Crystal & Case & Method & Remark & Result \\
\hline
bare (101) surface of anatase TiO2 & ordered monolayer of the thiol C6H5F9S (R-SH → RS* + H*, R = 1H,1H,2H,2H-perfluorohexyl, H* on a surface anion), surface density 2.07 molecules per nm², 2 in each cell & rev-vdW-DF2 & protons moved, so the layer isn't quite the equation's product & number of gauche dihedrals in the tail chains 0 per cell; ⟨N_bonds⟩ (molecule–surface) 1 per molecule; avg. bond length, adsorbate S to substrate Ti 2.71 angstrom \\
adsorbate-free Ag(111) surface & ordered monolayer of the alkyne C12H5F17 (R-C≡CH → RCC* + ½ H2, R = 1H,1H,2H,2H-perfluorodecyl), surface density 2.32 molecules per nm², 1 in each cell & rev-vdW-DF2 & - & number of gauche dihedrals in the tail chains 0 per cell; ⟨N_bonds⟩ (molecule–surface) 3 per molecule; avg. bond length, adsorbate C to substrate Ag 2.29 angstrom \\
bare NiAl(110) & ordered monolayer of the thiol C12H23F3S (R-SH → RS* + ½ H2, R = 12,12,12-trifluorododecyl), 4.33 molecules per nm², 1 per cell & rev-vdW-DF2 & - & number of gauche dihedrals in the tail chains 0 per cell; ⟨N_bonds⟩ (molecule–surface) 3 per molecule; avg. bond length, adsorbate S to substrate Ni 2.26 angstrom; S(molecule)–Al(surface) bond length 2.73 angstrom \\
adsorbate-free Ta(110) surface & ordered monolayer of the carboxylic acid C12H24O3 (R-COOH → RCOO* + ½ H2, R = 11-hydroxyundecyl), surface density 5.21 molecules per nm², 2 in each cell & rev-vdW-DF2 & a carboxylate has bent over, and binds through its carbon too & number of gauche dihedrals in the tail chains 0 per cell; ⟨N_bonds⟩ (molecule–surface) 8 per molecule; avg. bond length, adsorbate O to substrate Ta 2.25 angstrom; avg. bond length, adsorbate C to substrate Ta 2.53 angstrom \\